Computed values

Pb4S3Se (P4/mmm, #123); DFT-PBEsol; elastic constant C44 18.18 GPa; Poisson's ratio (Hill average) 0.270; longitudinal speed of sound in a polycrystal 3.553 km/s; transverse speed of sound in a polycrystal 1.995 km/s; elastic Debye temperature 221.9 K
NbLuO4 (P4/nbm, #125); r²SCAN+D3(BJ)-ATM; mean electron effective mass 3.29 electron masses